Simulation summary

With r²SCAN, we obtain for a two-dimensional structure of SnSSe (P2/m) (2 layers) a conduction band minimum below the vacuum level of 5.20 eV.
With rSCAN, we obtain for the (10-11) surface plane of SrMg2As2 (P-3m1) (6.8 Å film) a conduction band minimum below the vacuum level of 2.17 eV.
Calculations on the (100) surface of Cs2TlSb (Imm2) (6.9 Å film) with HLE16 yield a conduction band minimum below the vacuum level of 2.32 eV.
Calculations on an arsenic-for-selenium substitution (site 1 of 5) in a sheet of ordered GaTe0.375Se0.625 (10% As) with GGA-PBEsol (remark: doubtful) yield a conduction band minimum below the vacuum level of 5.35 eV.
Calculations on the (001) surface plane of SrY2F8 (C2) (10.3 Å film) with HSE yield a conduction band minimum below the vacuum level of 1.12 eV.
With HSE, we obtain for the (11-20) surface plane of B8 barium monoxide (3.7 Å film) a conduction band minimum below the vacuum level of 0.68 eV. Experimentally, BaO (Fm-3m) has an electron affinity of 1.3 eV.
With GGA-PBEsol, we obtain for the (100) surface of BaGaAlTe4 (P4/nbm) (12.6 Å film) a conduction band minimum below the vacuum level of 4.05 eV.
With DFT-LDA, we obtain for the (010) surface plane of ordered Cd0.25Zn0.75S0.5Se0.5 (Cm) (9.9 Å film) a conduction band minimum below the vacuum level of 4.03 eV.
Calculations on a slab cut parallel to the (11-20) plane of BaMoF6 (about 11 Å thick (on the ordered crystal's own axes)) with HISS yield a conduction band minimum below the vacuum level of 5.70 eV.
Calculations on the (100) surface plane of Rb2N3I (P4/mbm) (9.3 Å film) with MS1 yield a conduction band minimum below the vacuum level of 0.95 eV.
Calculations on the (010) surface of Cd4ZnS4Se (Imm2) (8.1 Å film) with GGA-PBEsol yield a conduction band minimum below the vacuum level of 4.27 eV.
With r²SCAN, we obtain for the (010) surface plane of gallium niobate (GaNbO4) (P2/c) (5.6 Å film) (remark: doubtful: the cells may differ in a second way, such as a distortion that only some of them made, so their differences needn't come from the stated change) a conduction band minimum below the vacuum level of 3.70 eV.
With r2SCAN+D3(BJ), we obtain for the (001) surface of SrLa2SnO6 (P21/c) (6.0 Å film) a conduction band minimum below the vacuum level of 2.60 eV.
With r²SCAN, we obtain for the (010) surface plane of Ca4PBr5 (C2/m) (6.2 Å film) a conduction band minimum below the vacuum level of 2.65 eV.
Calculations on the (11-20) surface plane of GaBP2 (P3m1) (8.7 Å film) with r²SCAN yield a conduction band minimum below the vacuum level of 4.29 eV.
With HSE, we obtain for the (010) surface of GeO2 (Pna21) (10.8 Å film) a conduction band minimum below the vacuum level of 5.08 eV.
With r2SCAN+rVV10, we obtain for the (110) surface plane of KTaN2 (I-42d) (6.1 Å film) a conduction band minimum below the vacuum level of 2.56 eV.
Calculations on the (010) surface plane of phosphorus pentabromide (PBr5) (Pbcm) (8.8 Å film) with GGA-PBEsol yield a conduction band minimum below the vacuum level of 4.32 eV.
With r²SCAN, we obtain for the (11-20) surface plane of YIr2O6 (P-31m) (10.4 Å film) (remark: not the ground state) a conduction band minimum below the vacuum level of 5.41 eV.
With r²SCAN, we obtain for the (11-20) surface plane of ordered Sn0.2Ge0.8Se0.8Te0.2 (R3m) (6.0 Å film) a conduction band minimum below the vacuum level of 4.26 eV.
With DFT-LDA, we obtain for the (100) surface of LiMgBN2 (I-4m2) (11.3 Å film) a conduction band minimum below the vacuum level of 2.61 eV.
With r²SCAN, we obtain for the (001) surface plane of ScSbO4 (P21/c) (13.2 Å film) a conduction band minimum below the vacuum level of 4.42 eV.
Calculations on the (110) surface of Cu2SnS2Se (Cmc21) (17.3 Å film) with GGA-PBEsol yield a conduction band minimum below the vacuum level of 4.81 eV.
With optB88-vdW, we obtain for the (010) surface plane of ordered CdS0.6Se0.4 (Cm) (8.4 Å film) a conduction band minimum below the vacuum level of 4.28 eV.
Calculations on the (110) surface plane of ordered PbS0.25Se0.5Te0.25 (P4/mmm) (15.4 Å film) with GGA-PBEsol yield a conduction band minimum below the vacuum level of 4.00 eV.
Calculations on the (001) surface plane of tetragonal cesium pertechnetate (13.9 Å film) with HSE yield a conduction band minimum below the vacuum level of 3.21 eV.
Calculations on the (11-20) surface plane of KIrS2 (R3m) (16.6 Å film) with HSE yield a conduction band minimum below the vacuum level of 2.47 eV.
With HSE, we obtain for a slab cut parallel to the (001) plane of sodium monophosphide (NaP) (about 10 Å thick, with Li for the outermost Na) a conduction band minimum below the vacuum level of 1.90 eV.
Calculations on the (110) surface of LaAgInGa (F-43m) (5.0 Å film) with MS-B86bl yield a conduction band minimum below the vacuum level of 3.18 eV.
Calculations on the (11-20) surface plane of silver indium diselenide (AgInSe2) (P3m1) (8.6 Å film) with r²SCAN yield a conduction band minimum below the vacuum level of 4.64 eV.
Calculations on a (110) film of Ba2AuSb (about 12 Å thick (on the ordered crystal's own axes)) with r²SCAN yield a conduction band minimum below the vacuum level of 2.39 eV.
With HISS, we obtain for a two-dimensional structure of silicon disulfide (SiS2) a conduction band minimum below the vacuum level of 4.66 eV.